Simulation summary

According to DFT-HSE06, Ir on Ga's site in zinc-blende GaAs (F-43m) (net spin 0 μB at charge +2 and 1 μB at charge +1) has a mass-weighted displacement ΔQ between charge states +2 and +1 of 2.59 amu^½ Å and a peak atomic displacement for the +2/+1 charge-state pair of 0.12 Å.
At the HISS level, the hydrogen–boron complex (H_i–B_C) in 4H-SiC (P63mc, no. 186) (k configuration on the C sublattice, M(q = -1) = 1 μ_B, M(q = -2) = 0 μ_B) (remark: one charge is never the lowest (negative U); the pair isn't bound at some charges) shows a mass-weighted displacement ΔQ between charge states -1 and -2 of 1.67 amu^½ Å and a peak atomic displacement for the -1/-2 charge-state pair of 0.87 Å.
According to DD-r2SCAN, a zinc–oxygen divacancy (VZn–VO) in ZnO (M_tot = 1 μ_B at q = +1, M_tot = 0 μ_B at q = 0) has a mass-weighted displacement ΔQ between charge states +1 and 0 of 2.77 amu^½ Å and a peak atomic displacement for the +1/0 charge-state pair of 0.17 Å.
At the HISS level, Ca on Ga's site next to Mn on Ga's site in wurtzite GaN (P63mc) (net spin 2 μB at charge +1 and 3 μB at charge 0) shows a mass-weighted displacement ΔQ between charge states +1 and 0 of 1.40 amu^½ Å and a peak atomic displacement for the +1/0 charge-state pair of 0.13 Å.
At the DFT-r2SCAN level, hafnium replacing aluminum (HfAl) in theta-Al2O3 (on Al bonded to 6 O at 1.93 Å on average, magnetization 0 μB per cell at charge +1 and 1 μB per cell at charge 0) shows a mass-weighted displacement ΔQ between charge states +1 and 0 of 2.95 amu^½ Å and a peak atomic displacement for the +1/0 charge-state pair of 0.17 Å.
According to DD-r2SCAN, palladium replacing aluminum (PdAl) in AlN (M_tot = 3 μ_B at q = 0, M_tot = 2 μ_B at q = -1) has a mass-weighted displacement ΔQ between charge states 0 and -1 of 0.94 amu^½ Å and a peak atomic displacement for the 0/-1 charge-state pair of 0.13 Å.
According to DFT-HSE06, the sulfur–germanium complex (SSi–GeSi) in Si (M_tot = 0 μ_B at q = +2, M_tot = 1 μ_B at q = +1) has a mass-weighted displacement ΔQ between charge states +2 and +1 of 1.96 amu^½ Å and a peak atomic displacement for the +2/+1 charge-state pair of 0.17 Å.
According to DFT-r2SCAN, the vacancy–silicon complex (VIn–SiGa) in InGaZnO4 (P2/m, no. 10) (ordered-cation cell, In site, coordination number 6 (O), d_avg = 2.19 Å, M = 2 μB (q = 0), M = 1 μB (q = -1)) (remark: one charge is never the lowest (negative U); the same atoms are lower as another defect) has a mass-weighted displacement ΔQ between charge states 0 and -1 of 1.47 amu^½ Å and a peak atomic displacement for the 0/-1 charge-state pair of 0.08 Å.
According to DFT-HSE06, an O vacancy near the interface of HfO2/SiO2 on Si(001) (0.8 Å into the amorphous SiO2 from interface 3, the second interface of SiO2 with HfO2, at a site bonded to 2 Hf + 1 Si) (remark: one site in one model; one charge is only metastable; the defect moves or rebonds away from this site; not converged with the cell's size; this method missed its lab check; includes rebonding) has a mass-weighted displacement ΔQ between charge states +2 and 0 of 11.2 amu^½ Å.
At the DFT-HSE06 level, the tungsten–silicon complex (WHf–SiHf) in monoclinic HfO2 (P21/c, no. 14) (spin-polarized, total moment 2 μB at charge state 0 and 1 μB at charge state -1, not the lowest-energy structure but a metastable one at charge state -1) shows a mass-weighted displacement ΔQ between charge states 0 and -1 of 3.75 amu^½ Å and a peak atomic displacement for the 0/-1 charge-state pair of 0.19 Å.
At the DD-r2SCAN level, an indium interstitial (In_i) in InP (M_tot = 0 μ_B at q = +3, M_tot = 1 μ_B at q = +2) shows a mass-weighted displacement ΔQ between charge states +3 and +2 of 1.38 amu^½ Å and a peak atomic displacement for the +3/+2 charge-state pair of 0.06 Å.
At the DFT-r2SCAN level, the hafnium–fluorine complex (HfSi–FO) in α-quartz SiO2 (P3221, no. 154) (spin-polarized, total moment 0 μB at charge state +1 and 1 μB at charge state 0, not the lowest-energy structure but a metastable one at charge state 0) (remark: it has rearranged away from the named sites; one charge is never the lowest (negative U)) shows a mass-weighted displacement ΔQ between charge states +1 and 0 of 9.74 amu^½ Å and a peak atomic displacement for the +1/0 charge-state pair of 0.62 Å.